decomposition of surface-bound CH3C(O)2CHC(CH3)O to surface-bound CH3C(O)2CHC(CH2)O and hydrogen adatom on Mo(110) | r2SCAN+rVV10//rev-vdW-DF2 (remark: the same calculation in rev-vdW-DF2 missed its lab check) | intrinsic activation energy of the surface step, from the adsorbed reactant 0.43 eV